DFT results

DFT-r2SCAN run on Sc12In3Sn (space group P4/mmm) finished: Fermi-level DOS including spin-orbit effects = 0.69 per eV per atom